First-principles data

[r²SCAN+rVV10] bare Ta(110), reaction MoOCl4 → MoCl4* + O*, 1.23 nm² cell: dTS(Mo–O) of the bond cleaved in the reaction = 2.86 angstrom, lower bound on the imaginary frequency along the reaction coordinate at the transition state = 174 cm^-1
[r²SCAN+rVV10] amorphous HfO2 with 6.7 OH per nm², reaction Mo(CO)6 → Mo(CO)5* + CO, 1.19 nm² cell (remark: one patch of a glass that a learned potential made): dTS(Mo–O) of the bond formed in the reaction = 2.86 angstrom, dTS(Mo–C) of the bond cleaved in the reaction = 2.66 angstrom, lower bound on the imaginary frequency along the reaction coordinate at the transition state = 140 cm^-1, ZPE correction to the transition-state energy, relative to the separated reactants = -0.01 eV
[r²SCAN+rVV10] amorphous SiO2 with 4.1 OH per nm², reaction Mo(cht)(CO)3 → Mo(cht)(CO)2* + CO (Mo(cht)(CO)3 = tricarbonyl(cycloheptatriene)molybdenum), 1.45 nm² cell (remark: one patch of a glass that a learned potential made; the slab has a lower form): dTS(Mo–O) of the bond formed in the reaction = 2.64 angstrom, dTS(Mo–C) of the bond cleaved in the reaction = 3.02 angstrom, lower bound on the imaginary frequency along the reaction coordinate at the transition state = 69 cm^-1
[r²SCAN+rVV10] amorphous TiO2 surface with an OH density of 4.1 nm⁻², reaction MoO2Cl2 → MoO2Cl* + Cl*, in-plane cell area 1.46 nm² (remark: one patch of a glass that a learned potential made): dTS(Mo–O) of the bond formed in the reaction = 2.35 angstrom, dTS(Cl–Ti) of the bond formed in the reaction = 2.38 angstrom, dTS(Mo–Cl) of the bond cleaved in the reaction = 2.79 angstrom, lower bound on the imaginary frequency along the reaction coordinate at the transition state = 23 cm^-1
[r²SCAN+rVV10] native copper oxide modeled as Cu2O(100) with 5.6 bridging OH nm⁻², reaction MoF6 → MoF5* + F*, in-plane cell area 1.43 nm²: dTS(Mo–O) of the bond formed in the reaction = 2.14 angstrom, dTS(F–Cu) of the bond formed in the reaction = 2.10 angstrom, dTS(Mo–F) of the bond cleaved in the reaction = 2.79 angstrom, lower bound on the imaginary frequency along the reaction coordinate at the transition state = 135 cm^-1
[r²SCAN+rVV10] adsorbate-free Ir(111), reaction MoO2Cl2 → MoOCl2* + O* (dissociative adsorption), in-plane supercell area 1.02 nm²: TS bond length of the Mo–O bond that is cleaved = 2.34 angstrom, νi(TS), lower bound = 103 cm^-1
[r²SCAN+rVV10] clean (001) surface of C54-type TiSi2, reaction MoO2(acac)2 → MoO(acac)2* + O* (with further changes of bonds; MoO2(acac)2 = bis(acetylacetonato)dioxomolybdenum), in-plane cell area 1.57 nm² (remark: other bonds change too; the slab has a lower form): dTS(Mo–O) of the bond cleaved in the reaction = 2.67 angstrom, lower bound on the imaginary frequency along the reaction coordinate at the transition state = 77 cm^-1, ZPE correction to the transition-state energy, relative to the separated reactants = -0.01 eV
[r²SCAN+rVV10] amorphous WO3 with 4.1 × 10¹⁴ OH/cm² (model of W native oxide), reaction MoCl5 → MoCl4* + Cl*, in-plane cell area 1.46 nm² (remark: one patch of a glass that a learned potential made; the saddle may be that of another motion): dTS(Mo–O) of the bond formed in the reaction = 1.79 angstrom, dTS(Cl–W) of the bond formed in the reaction = 2.34 angstrom, dTS(Mo–Cl) of the bond cleaved in the reaction = 3.56 angstrom, lower bound on the imaginary frequency along the reaction coordinate at the transition state = 19 cm^-1
[r²SCAN+rVV10] Mo(110) with its terrace covered by 3.6 O per nm², etch step *MoO + *O → MoO2(g) (the Mo is an adatom, and takes O from the terrace), 1.12 nm² slab cell: Mo-O separation at the saddle point (bond formed in the reaction) = 2.78 angstrom, length of the shortest of 3 scissile Mo-O bonds in the transition-state geometry = 1.99 angstrom, length of the longest of 3 scissile Mo-O bonds in the transition-state geometry = 2.59 angstrom, ω_imag at the TS, lower bound on its absolute value = 231 cm^-1
[r²SCAN+rVV10] bare Al(111), reaction MoO2Cl2 → MoOCl2* + O* (dissociative adsorption), 1.10 nm² cell (remark: other bonds change too; the saddle covers only a later part of the step): TS bond length of the Mo–O bond that is cleaved = 2.31 angstrom, νi(TS), lower bound = 144 cm^-1